At the r2SCAN+DMFT at 600 K with a fixed double counting level, MnFeAl4 [P4/mmm, no. 123] (double counting: fixed, kelvin: 600) shows a share of the density of states projected onto magnetic ions at the poorer gap edge in dynamical mean-field theory (0 if there is no gap or a wide band sets it) of 0.00 %.

According to r²SCAN, Rb2GeTeO6 [R3] has a net spin moment of 0.00 μB per atom.

According to r²SCAN, Ti2VIn [P4/mmm] has a formation enthalpy of -0.19 eV per atom.

According to the RPA on formation and cohesion (on r2SCAN's orbitals), Al2As2Te5 [P-3m1, no. 164] has a cohesive energy in the random-phase approximation of 2.76 eV per atom and a RPA formation energy of -0.183 eV per atom.

According to HSE, antiperovskite Sr3PN [Pm-3m, no. 221] has a computed energy band gap of 1.30 eV.

At the r2SCAN+U level, Ba8Mn8O23 [Amm2, no. 38] shows a bulk modulus K of 99 GPa.

According to r²SCAN, Fe4Zn [Fmmm, no. 69] has a formation enthalpy of 0.00 eV per atom.

At the r2SCAN+DMFT at 600 K with a fixed double counting, paramagnetic level, FeSiB [C2/m, no. 12] shows a paramagnetic DMFT band gap of 0.0 eV, a largest DMFT instantaneous local moment m_inst along the spin quantisation axis of 1.66 Bohr magnetons and a DMFT persistent local moment of 0.45 Bohr magnetons.

According to r²SCAN, Y2ZrN3 [P-3m1, no. 164] has a formation enthalpy of -1.97 eV per atom.

At the r2SCAN+U level, NdFeGe2O7 [P21/c, no. 14] shows a bulk modulus K of 141 GPa.

According to r²SCAN, the (100) surface of MnCoAl2 [I4/mmm] has a work function φ of 4.78 eV.

At the r2SCAN+rVV10 level, Bi3InSe6 [R3m, no. 160] shows a rigidity modulus of 16 GPa and a Young's modulus E of 41 GPa.

According to AFQMC on cohesion (with the RPA's size correction), Pb2MgWO6 [Fm-3m, no. 225] has a cohesive energy from auxiliary-field quantum Monte Carlo of 5.424 eV per atom and a fraction of the cohesive energy due to electron correlation of 50 %.

According to r²SCAN, FeCo4In5 [P4/mmm, no. 123] (remark: the magnetic order is undecided) has a net spin moment of 0.00 μB per atom.

At the the RPA on the volume (on r2SCAN's orbitals) level, Th2Al2C3 [Pnnm, no. 58] shows a RPA equilibrium volume of 15.78 Å3/atom.

According to r²SCAN, CaB2C4 [Amm2, no. 38] has a formation enthalpy of -0.32 eV per atom.